Computed values

Li2BaSiSe4(110) in I-42m, tetragonal | r2SCAN+rVV10 | γ_surf 0.55 J/m2
MnTiO4 in Cmmm, orthorhombic | r2SCAN+U | formation energy per atom -2.56 eV/atom